- amorphous Ga-Zn oxide (Ga:Zn = 1:2), O atom (bonded to 2 Ga and 1 Zn; 2.91 Å from the defect) at interstitial H (charge +1; as a hydroxyl; nearest metals Zn at 2.3 Å, Zn at 2.5 Å, Ga at 2.6 Å, Zn at 2.8 Å and Ga at 2.9 Å): DFT-r2SCAN (remark: not checked against measurements; a learned potential made the glass; includes a lasting rearrangement of the glass; without the cell's charged background, about 0.2 eV higher per unit of positive charge; with the core hole its sign may differ) initial-state ΔBE(O 1s) vs. the O mean in the defect-free film -0.22 eV, ΔEB(O 1s, initial state) with respect to the same site in the defect-free cell 0.01 eV
- gaseous BH(NMe2)2, name: bis(dimethylamino)borane: G0W0@ωB97X-D3(BJ)//ωB97X-D3(BJ) binding energy of occupied level 1, counted from the highest, with levels of like energy grouped 8.1 eV, binding energy of occupied level 2, counted from the highest, with levels of like energy grouped 9.9 eV, binding energy of occupied level 3, counted from the highest, with levels of like energy grouped 12.0 eV, binding energy of occupied level 4, counted from the highest, with levels of like energy grouped 12.5 eV, binding energy of occupied level 5, counted from the highest, with levels of like energy grouped 13.1 eV, binding energy of occupied level 6, counted from the highest, with levels of like energy grouped 13.9 eV